First-principles data

[r²SCAN+rVV10] Zr₂Cl₃ (P3̄m1, no. 164): ωp (E ∥ b) = 0.97 eV, plasma frequency ωp along c = 0.00 eV, max. eigenvalue of the ωp tensor = 0.97 eV
[r²SCAN+rVV10] LiHf₃S₆ (P3̄m1, no. 164): ωp (E ∥ b) = 3.35 eV, plasma frequency ωp along c = 0.24 eV, max. eigenvalue of the ωp tensor = 3.35 eV